Simulation summary

| Compound | Symmetry | Method | Electronic dielectric constant | Real part of the refractive index | Double refraction | Below-bandgap Fresnel reflectance | Electronic polarisability [Å³ per formula unit] |
|---|---|---|---|---|---|---|---|
| BaAg2SnSe4 | I222 | HSE06 | 6.70 | 2.59 | 0.268 | 0.196 | 34.8 |